First-principles data

Compound; System; Functional; Remark; Result
TS of the ligand exchange RhCl(CO)2(g) + BH3(g) → RhH(CO)2(g) + BH2Cl(g); singlet path, step 2 of 2; ωB97X-D3(BJ); -; "B-Cl distance (bond that the reaction forms) 1.86 Å; B-Cl Mayer bond order (bond that the reaction forms) 0.99"
antipolar o-HfO2 (Pbca) with 12.5% of cation sites occupied by Lu and 12.5% by Nb; stress-free, one quasi-random Hf24Lu4Nb4O64 cell; PBEsol; not checked against measurements; "shortest edge of the pseudocubic cell 4.995 Å; middle edge of the pseudocubic cell 5.056 Å; longest edge of the pseudocubic cell 5.220 Å"
amorphous In-Ga oxide (In:Ga = 1:5); "O atom (bonded to 1 In and 2 Ga; 3.34 Å from the defect) at an O vacancy (charge +2; the missing O was bonded to 3 Ga; nearest metals Ga at 2.1 Å, Ga at 2.6 Å, Ga at 2.7 Å, Ga at 3.1 Å and Ga at 3.4 Å)"; r2SCAN; "not checked against measurements; a learned potential made the glass; includes a lasting rearrangement of the glass; without the cell's charged background, about 0.2 eV higher per unit of positive charge; with the core hole its sign may differ"; "initial-state O 1s binding-energy shift (relative to its element's mean in the defect-free film) -0.42 eV; initial-state O 1s binding-energy shift (relative to the same atom without the defect) -0.10 eV"
a 4-layer stack of InSe in AbbA BccB AbbA BccB stacking; sites lettered from the bottom, anions in capitals; r2SCAN+rVV10; not checked against measurements; calculated band gap 1.17 eV